Ti3Sn intermetallic (Pm-3m), substitutional Mo on the Sn site (Mo_Sn), 1 in 8 by r2SCAN+D3(BJ) => DOS near EF (about ±0.4 eV) 1.231 states/eV per atom
In3Al2P5 (C2/m), Si substituting for Al, 1 in 6 by DFT (r2SCAN) (remark: doubtful: the cells may differ in a second way, such as a distortion that only some of them made, so their differences needn't come from the stated change) => DOS near EF (about ±0.4 eV) 0.233 states/eV per atom
cobalt telluride (CoTe) (P4/nmm), substitutional Br on the Te site (Br_Te), 1 in 16 by MS1 => DOS near EF (about ±0.4 eV) 0.747 states/eV per atom
manganese nickel nitride (MnNiN2) (I-42d), substitutional Fe on the Ni site (Fe_Ni), 1 in 8 by optB88-vdW => DOS near EF (about ±0.4 eV) 0.706 states/eV per atom